## gaseous Mn(MeCp)(CO)2⁺, quartet, cation of: dicarbonyl(methylcyclopentadienyl)manganese
PBE0-D3(BJ)//ωB97X-D3(BJ) results
relative electronic energy of the sextet (quartet = 0): 0.32 eV

## gaseous Mo(CO)⁻, quartet, anion of: carbonylmolybdenum
r2SCAN-D4//ωB97X-D3(BJ) results
remark: a ground state's spin is unsure
relative electronic energy of the sextet (quartet = 0): 0.05 eV
electronic energy of the S = 1/2 state relative to the S = 3/2 state: 0.23 eV

## gaseous MnH(CO)4⁺, quartet, cation of: tetracarbonylhydridomanganese
B2GP-PLYP-D3(BJ)//ωB97X-D3(BJ) results
remark: a ground state's spin is unsure
relative electronic energy of the sextet (quartet = 0): 0.27 eV
electronic energy of the S = 1/2 state relative to the S = 3/2 state: 0.12 eV

## gaseous WCl2⁻, quartet, anion of: tungsten dichloride
r2SCAN-D4//ωB97X-D3(BJ) results
remark: a ground state's spin is unsure
relative electronic energy of the sextet (quartet = 0): -0.41 eV

## gaseous MnH(CO)⁻, quartet, anion of: carbonylhydridomanganese
PBE0-D3(BJ)//ωB97X-D3(BJ) results
relative electronic energy of the sextet (quartet = 0): 0.05 eV

## gaseous W(CO)2⁺, quartet, cation of: dicarbonyltungsten
B2GP-PLYP-D3(BJ)//ωB97X-D3(BJ) results
remark: a ground state's spin is unsure
relative electronic energy of the sextet (quartet = 0): 0.21 eV

## gaseous Cr(acac)2⁻, quartet, anion of: bis(acetylacetonato)chromium
r2SCAN-D4//ωB97X-D3(BJ) results
relative electronic energy of the sextet (quartet = 0): 0.32 eV

## gaseous FeCp(OH)⁺, quartet, cation of: (cyclopentadienyl)(hydroxo)iron
PBE0-D3(BJ)//ωB97X-D3(BJ) results
remark: a ground state's spin is unsure
relative electronic energy of the sextet (quartet = 0): 0.04 eV
electronic energy of the S = 1/2 state relative to the S = 3/2 state: 0.35 eV

## gaseous WCp, name: (cyclopentadienyl)tungsten
B2GP-PLYP-D3(BJ)//ωB97X-D3(BJ) results
remark: a ground state's spin is unsure; a structure keeps a stray imaginary mode
relative electronic energy of the sextet (quartet = 0): 0.23 eV

## gaseous Mo(PF3)⁻, quartet, anion of: (trifluorophosphine)molybdenum
B2GP-PLYP-D3(BJ)//ωB97X-D3(BJ) results
remark: a ground state's spin is unsure
relative electronic energy of the sextet (quartet = 0): 0.04 eV

## gaseous RuClBr3⁻, quartet, anion of: tribromochlororuthenium
B2GP-PLYP-D3(BJ)//ωB97X-D3(BJ) results
remark: a ground state's spin is unsure
relative electronic energy of the sextet (quartet = 0): 0.06 eV
electronic energy of the S = 1/2 state relative to the S = 3/2 state: 0.29 eV

## gaseous VI⁻, quartet, anion of: vanadium monoiodide
r2SCAN-D4//ωB97X-D3(BJ) results
remark: a ground state's spin is unsure
relative electronic energy of the sextet (quartet = 0): -0.22 eV